DFT results

We ran WC on NiCu4Pt2Rh (#139) (-1.5% biaxial strain in the (001) plane, other dimensions held) and found that its N(E) within ~0.2 eV of EF is 1.362 states/eV per atom.

When PtMn3Fe2 (#164) is calculated with DFT-PBEsol, the N(E) within ~0.2 eV of EF is 0.827 states/eV per atom, the spin polarization around the Fermi energy is 71.90 % and the maximum atom-resolved spin moment is 2.593 μB.

When 1T-silicon ditelluride (#164) (+3% uniaxial strain along [11-20], other dimensions held) is calculated with r2SCAN+D3(BJ), the N(E) within ~0.2 eV of EF is 0.410 states/eV per atom, the Fermi velocity averaged over the Fermi surface is 4.555 10⁵ m/s, the E(ε) − E(0) is 6.193 meV per atom and the σ (uniaxial, tension positive) is 2.377 GPa.

We ran DFT-PBEsol on WTa3B3 (#160) and found that its N(E) within ~0.2 eV of EF is 0.429 states/eV per atom.